Calculated properties

Task: estimate the ωB97M-V//r2SCAN+rVV10 result for the etch step (*O)Si(CH3)3 + HF(g) + HF(g) → (*O)SiF(CH3)2 + CH4(g) + HF(g) (HF replacing CH3, with a second HF as the proton's relay) on trimethylsilyl-passivated SiO2 (101) surface (α-cristobalite model) with 2.4 ≡Si-O-SiMe3 and 2.4 OH per nm² (in-plane supercell area: 1.63 nm2) (remark: not checked against measurements).
Answer: pre-reaction coadsorption energy of both molecules, negative when bound -1.31 eV, ΔEr from isolated reactants to desorbed products -1.70 eV, reaction energy from the separated reactants to the separated products, at the best site found -1.92 eV and reaction energy before product desorption, relative to the separated reactants -2.17 eV

Q: What does LAK on r2SCAN geometries give for an O atom (bonded to 4 Ga at 1.85 to 2.18 Å) in amorphous GaZnO_x (Ga/Zn = 5/1) (melt-quench model no. 4, without defects) (remark: such values missed their lab check; a learned potential made the glass)?
A: The C_Q (e²qQ/h) of ¹⁷O is 4.03 MHz.

Q: What does r2SCAN molecular dynamics give for the recoil ejection of AlF from the surface of rearranged form of amorphous Al2O3 with OH, then modified (OH replaced by F: 3.6 per nm²) (kick along the outward normal to the group AlF as a whole with ligands that it shared with its neighbours, which has 4 Al-O and 1 F-Al bonds to the surface and whose Al lies 2.39 Å below the highest atom, 1.11 nm² cell at 0 K, one trajectory after a recoil of 28.56 eV) (remark: a learned potential made the glass)?
A: The potential energy change ΔV at 4.98 fs along the trajectory is 2.05 eV, the potential energy change ΔV at 10.23 fs along the trajectory is 4.95 eV, the potential energy change ΔV at 14.8 fs along the trajectory is 6.68 eV, the potential energy change ΔV at 20.57 fs along the trajectory is 8.34 eV, the potential energy change ΔV at 27.42 fs along the trajectory is 10.40 eV and the potential energy change ΔV at 34.05 fs along the trajectory is 12.81 eV.

Q: What does r2SCAN+rVV10 give for the reaction Cl* + H* → HCl(g) (recombinative desorption) at two neighbouring top atoms (Ge-Cl and Sn-H) on Ge(111) surface with all other surface sites capped by H (1.25 nm² simulation cell) (remark: not checked against measurements; its electronic state is in doubt)?
A: The ΔE_rxn (adsorbed products, before desorption) is 1.78 eV and the E_des of the gaseous product is 0.19 eV.

Q: What does DFT-r2SCAN give for substitutional Co on a Ti site at the C54 TiSi2(001)/Ta-terminated WC-type TaN(0001) coincidence interface (one solute atom per 1.38 nm², matched at 7:19 surface cells, rotated by 4.2°, TaN strained by -1.2% and -1.8%, with a the shortest axis and c the longest) (remark: not checked against measurements; an idealized interface, with no sites tried inside the TaN; may depend strongly on the coverage; the host has moments that may be an artifact; the fracture surfaces are metastable; the conductor would break within itself first)?
A: The EFS^seg, bulk TiSi2 substitutional site to TiSi2 fracture surface (negative if bound) is -2.08 eV.

Q: What does rev-vdW-DF2//r2SCAN+rVV10 give for the reaction Al(CH3)2* → AlCH3* + CH3* (decomposition of an adsorbed fragment; the group's CH3 moves to a surface Al atom that is bonded to its site, and its Al atom bonds to a surface As atom that is two bonds from its site) at two bonded surface atoms (Al-CH3 and As-Al(CH3)2) on otherwise adsorbate-free AlAs(110) surface (1.36 nm² simulation cell) (remark: not checked against measurements; the surface rearranged as it relaxed)?
A: The reaction energy, E(products) − E(reactants) is 0.03 eV and the reaction energy to the product, at the best site found is -0.07 eV.

Q: What does r2SCAN + harmonic transition-state theory give for Ge dangling bond with two Ge and one O back bonds near the Ge(001)/Al2O3 interface (0.3 Å into the Ge from interface 2, the lower (001) face of Ge against Al2O3, total charge 0, reaction: Ge-H → bare Ge + H on a nearby anion) (remark: one path at one site in one model; the products have a lower arrangement; only H's modes are counted; no tunnelling; not checked against measurements)?
A: The KIE (kH/kD) of the reverse reaction at 125 °C is 3.6 and the KIE (kH/kD) of the reverse reaction at 400 °C is 2.3.

Task: estimate the r2SCAN+rVV10//rev-vdW-DF2 result for an adsorbate layer of CN on NiAl(100) with Al termination (periodic surface cell of 1.0 square nanometres) (remark: not checked against measurements).
Answer: integral formation energy per adsorbate at 1.0 nm⁻² coverage, vs. CH4(g), NH3(g) and H2(g) 1.74 eV, integral formation energy per adsorbate at 3.0 nm⁻² coverage, vs. CH4(g), NH3(g) and H2(g) 1.95 eV, integral formation energy per adsorbate at 4.0 nm⁻² coverage, vs. CH4(g), NH3(g) and H2(g) 1.95 eV, integral formation energy per adsorbate at 6.0 nm⁻² coverage, vs. CH4(g), NH3(g) and H2(g) 1.99 eV, integral formation energy per adsorbate at 7.0 nm⁻² coverage, vs. CH4(g), NH3(g) and H2(g) 2.13 eV and integral formation energy per adsorbate at 8.0 nm⁻² coverage, vs. CH4(g), NH3(g) and H2(g) 2.26 eV

Q: What does G0W0@ωB97X-D3(BJ)//ωB97X-D3(BJ) give for gaseous In(NH2)3 (name: triamidoindium) (remark: not checked against measurements)?
A: The BE of occupied level 2 (levels counted from the highest, degeneracies grouped) is 10.2 eV, the BE of occupied level 3 (levels counted from the highest, degeneracies grouped) is 12.0 eV, the BE of occupied level 4 (levels counted from the highest, degeneracies grouped) is 14.7 eV, the BE of occupied level 5 (levels counted from the highest, degeneracies grouped) is 15.9 eV, the BE of occupied level 6 (levels counted from the highest, degeneracies grouped) is 23.7 eV and the BE of occupied level 7 (levels counted from the highest, degeneracies grouped) is 24.2 eV.

Task: estimate the HSE06-D3(BJ)//r2SCAN+rVV10 result for the etch step (*Ge)2(*SiH)Ge• + SF6(g) → (*Ge)2(*SiH)GeF + SF5(g) (the dangling bond taking F from SF6) on (2×1)-reconstructed Si0.5Ge0.5(100) surface with each dimer atom terminated by one hydrogen atom (lateral cell size: 1.22 nm²) (remark: not checked against measurements; one random arrangement of the alloy).
Answer: E_ads = E(surface + reactant) − E(surface) − E(reactant) -0.25 eV, relative energy of the separated products (separated reactants = 0) -0.44 eV, energy of the adsorbed products relative to the separated reactants -0.74 eV and desorption energy of the gas-phase product 0.30 eV

Task: estimate the rev-vdW-DF2 result for AlCl3 adsorbed on Al-terminated Al3Ta(110) precovered with 15.1 F per nm² (1.4 nm² cell) (remark: this method missed its lab check on clean surfaces; the surface itself rearranges; the layer rearranges into a lower form than its reference; it may split as it lands; the search may have missed a lower arrangement of the layer; may include a further rebuilding of the surface; it binds differently on the clean surface).
Answer: change in adsorption energy relative to the clean surface (positive = weaker binding) 0.88 eV

Q: What does DFT-r2SCAN give for a Ga atom (bonded to 4 O and 1 H; to 5 O without the defect; 2.02 Å from the defect) at an O vacancy holding one H (charge -1; as H on metal; the missing O was bonded to 1 In and 2 Ga; nearest metals Ga at 1.9 Å, Ga at 2.0 Å, In at 2.3 Å, In at 3.0 Å and Zn at 3.5 Å) in a-InGaZnO (In:Ga:Zn = 2:1:1) (remark: such values missed their lab check; a learned potential made the glass; it may ionize in a larger cell; metals trap two of the electrons, and in HSE06 such forms are almost never as stable as charge +1)?
A: The nuclear quadrupole coupling constant C_Q of ⁷¹Ga is 30.6 MHz and the asymmetry parameter η of the electric field gradient tensor is 0.26.

Q: What does DD-PBE0 on HSE06 geometries give for the Ta-Lu pair (TaHf–LuHf) in monoclinic HfO2 (charge +1, spin 1/2, about C1 symmetry, nucleus: O with 3 Hf at 2.06 to 2.16 Å, 2.65 Å from the atom with the most spin) (remark: the sign means little, as η is near 1)?
A: The e²qQ/h for ¹⁷O is -1.12 MHz.

Q: What does DFT-HSE06 give for N on O's site next to Zr on La's site in hexagonal La2O3 (P-3m1) (charge +1, spin 1/2, on the O site with 6 La at a mean 2.73 Å, about C1 symmetry, nucleus: La with 6 O at 2.36 to 2.81 Å and 1 N at 2.64 Å, 2.64 Å from the atom with the most spin) (remark: this charge is never the stable one; the isotropic part lacks core polarization)?
A: The ¹³⁹La A-tensor principal component (smallest in magnitude) is 98.8 MHz, the ¹³⁹La A-tensor principal component (intermediate in magnitude) is 99.3 MHz and the largest-magnitude principal value of the ¹³⁹La hyperfine tensor is 222 MHz.

Task: estimate the r2SCAN+rVV10 result for a SnSSe monolayer (Se-Sn-S from the bottom) on ZrS2, the upper layer displaced by 1/6 of the long diagonal of the cell relative to AbC CaB stacking (site labels read bottom to top with capitals for anions, layers strained to one common lattice, AbC AbC stacking at 1/3) (remark: not checked against measurements).
Answer: relative energy with respect to AbC AbC stacking 43.99 meV per unit cell, interlayer gap Δz between the interfacial atomic planes 3.427 Å and out-of-plane potential difference (top minus bottom, in vacuum) -211.6 mV

Q: What does r2SCAN with semicore states give for an O atom (bonded to 1 In and 2 Ga at 1.88 to 2.11 Å) in amorphous InGaO_x (In/Ga = 2/1) (melt-quench model no. 6, without defects) (remark: such values missed their lab check; a learned potential made the glass)?
A: The C_Q (e²qQ/h) of ¹⁷O is 5.30 MHz.

Q: What does a mean-field microkinetic model on optB88-vdW//rev-vdW-DF2 (worse than guessing on published processes) give for three-step thermal ALD of MoSi2 (Mo(CO)6 pulse, then SiH4 pulse, then H2 pulse) on Si-terminated hexagonal MoSi2(10-11) (doses: 10 Pa for 2 s then 100 Pa for 10 s then 100 Pa for 10 s, with 5 s purges) (remark: this model missed its lab check; the model has no sink for the precursor's carbon, so any that stays limits growth; no growth of MoSi2; that may be false, as this functional puts deposition too far uphill)?
A: The net Mo GPC at 100 °C is 0.00 atoms/nm², the net Si GPC at 100 °C is 0.00 atoms/nm², the net Mo GPC at 200 °C is 0.00 atoms/nm², the net Si GPC at 200 °C is 0.00 atoms/nm², the net Mo GPC at 300 °C is 0.00 atoms/nm² and the net Si GPC at 300 °C is 0.00 atoms/nm².

Q: What does harmonic transition-state theory on optB88-vdW//rev-vdW-DF2 give for the reaction of adsorbed MoCl4 with adsorbed B to give adsorbed MoCl3 and adsorbed BCl on Mo(321) pre-covered with 16.2 B atoms per nm² (periodic surface cell of 1.11 square nanometres) (remark: the same calculation in rev-vdW-DF2 missed its lab check on clean surfaces' barriers; a pose with a barely broken bond is lower; an adsorbed state may be short-lived; it may split as it lands; the search may have missed a lower arrangement of the layer; only an estimate, as no saddle converged; may be too fast, as any rise to the separated fragments isn't counted)?
A: The lg(kf/s⁻¹) at 200 °C, site-normalised, unit coverages is 12.8, the lg(kf/s⁻¹) at 300 °C, site-normalised, unit coverages is 12.8 and the lg(kf/s⁻¹) at 400 °C, site-normalised, unit coverages is 12.9.

Q: What does r2SCAN+rVV10 + harmonic transition-state theory on rescaled rev-vdW-DF2 geometries and vibrations give for inward hopping of H atoms at the Al-terminated (001) facet of θ-CuAl2 (θ_H = 1.4 atoms/nm², lowest subsurface minimum ≤ 2.15 Å deep → lowest minimum 2.15–5 Å deep, tunneling excluded) (remark: not checked against measurements)?
A: The log₁₀[k(200 °C)/s⁻¹] is 10.1, the log₁₀[k(300 °C)/s⁻¹] is 10.7 and the log₁₀[k(400 °C)/s⁻¹] is 11.1.

Task: estimate the RPBE on r2SCAN geometries result for a substitutional K dopant (KAu) in Au (#225) (remark: not checked against measurements).
Answer: solution energy of K relative to bulk K 0.77 eV

Task: estimate the PBEsol on HSE06 geometries result for the Na-Na pair (NaMg–NaMg) in MgO (charge state -1, total spin 1/2, approximate point group C2v) (remark: HSE06, which gave the structure, may spread the hole too far).
Answer: total magnesium spin population -0.01 electrons, total sodium spin population 0.00 electrons and total oxygen spin population 1.01 electrons

Task: estimate the binary-encounter-Bethe (BEB) theory on G0W0 levels//ωB97X-D3(BJ) result for gaseous BCl2(OPh) (name: dichloro(phenoxy)borane) (remark: this method missed its lab check).
Answer: peak electron-impact TICS 23.0 Å²

Task: estimate the rev-vdW-DF2//r2SCAN+rVV10 result for the reaction Cl* + H* → HCl(g) (recombinative desorption) at two top atoms that face each other across a trough (Ga-Cl and P-H) on otherwise adsorbate-free GaP(110) (computational cell spanning 1.25 nm^2) (remark: r2SCAN+rVV10 missed its lab check on barriers; the saddle may be that of another motion).
Answer: activation energy 0.97 eV, ΔE‡_rev (adsorbed products → TS) 0.02 eV and overall ΔE‡ including the desorption step (greatest rise from any state to any that follows it) 1.27 eV

Task: estimate the DFT-r2SCAN result for Cl substituting for Al at the coincidence interface of IrAl(110) with O-terminated α-quartz SiO2(0001) (one solute atom per 1.27 nm², matched at 10:6 surface cells, rotated by 0°, SiO2 strained by 1.4% and -0.6%) (remark: not checked against measurements; an idealized interface, with no sites tried inside the SiO2; the partner has distorted; the host has moments that may be an artifact; a lower, rearranged form isn't counted; the conductor would break within itself first; the fracture surfaces are metastable; the bare oxygen-rich face may have a lower form).
Answer: EFS^seg, bulk IrAl substitutional site to IrAl fracture surface (negative if bound) -7.13 eV

Task: estimate the r2SCAN+rVV10 result for a surface N atom (bonded to 3 Ga, and to C of the adsorbate; 0.1 Å below the adsorbate-free surface's top heavy atom) beside intact adsorbed CoCp(CO)2 on clean GaN(10-10) (areal coverage of 1.01 per square nanometer).
Answer: length of the shortest nitrogen–gallium bond 1.97 Å, max. N-Ga bond distance 2.00 Å and bond length between surface N and adsorbate C 1.38 Å

Q: What does PBE0-D3(BJ)/SMD//B3LYP-D4 with no outer waters give for [WO2(C2O4)(OH)(H2O)]⁻ + C2H2O4 = [WO2(C2HO4)(C2O4)(H2O)]⁻ + H2O (aqueous) (ligand, in any protonation state: oxalate) (remark: not checked against measurements, and ωB97M-V/SMD's mean absolute error on binding constants is 9.3 log units)?
A: The logarithmic equilibrium constant log K at 25 °C is -2.3.

Task: estimate the ωB97X-D3(BJ) result for the reactant complex of the gas-phase ligand exchange Ni(acac)2 + Al(CH3)3 → Ni(acac)(CH3) + Al(acac)(CH3)2 (triplet; acac: acetylacetonate).
Answer: Al-O internuclear distance for the bond formed in going from reactants to products 1.89 Å and MBO of the Al–O bond that forms in the reaction 0.51

Task: estimate the r2SCAN+rVV10 result for 2H-MoS2 (P63/mmc) with a substitutional Sb_S density of 3.7×10²⁰ cm⁻³ (1% of the S sublattice) (bulk, neutral dopants in a periodic supercell, pristine r2SCAN+rVV10 lattice constants, 3m site symmetry) (remark: not checked against measurements).
Answer: average distance from Sb to its nearest neighbors 2.727 Å, off-centre displacement of antimony 0.40 Å and mean radius R1 of the replaced atom's first coordination shell in the dopant-free host 2.405 Å

Q: What does DFT-PBEsol give for the band of the antisymmetric Mo-C stretch of C bonded to Mo and O (3 modes per cell) at the reacting site after the step Mo(CO)6 → Mo(CO)5* + CO* on bare Cu(111) (0.9 nm² cell) (remark: not checked against measurements; the product may have lower forms)?
A: The out-of-plane IR intensity per cell is 0.0 km/mol.

Q: What does LC-ωPBE-D3(BJ)/SMD//B3LYP-D4 give for Si-H bond breaking by aqueous NH2O⁻ etchant on silicon (Si(SiH3)2F-H cluster model) (associative pathway, 3 additional explicit waters, etchant concentration 1 mol/L) (remark: this method missed its lab check)?
A: The Gibbs energy of activation at 25 °C taken as the largest increase from the reactants or any preceding minimum on or off the reaction path is 80.4 kJ mol⁻¹ and the log10 of the Eyring rate constant per bond (s⁻¹) at 25 °C and 1 M etchant is -1.3.

Q: What does rev-vdW-DF2 give for an ordered monolayer of the amine C12H27N (R-NH2 → RNH2*, R = dodecyl) on clean β-Ga2O3 (010) surface (surface density 1.46 molecules per nm², 1 in each cell) (remark: this kind of calculation missed its lab check; such tilts were far too large)?
A: The tilt angle of the tails relative to the surface normal is 87 deg.

Q: What does RPBE on r2SCAN geometries give for Os diffusion by exchange with a vacancy in MoP (#187) (substitutional on the P site, paired with V_P) (remark: the same calculation in r2SCAN missed its lab check; an upper bound)?
A: The activation energy of diffusion at a fixed vacancy concentration is 1.22 eV.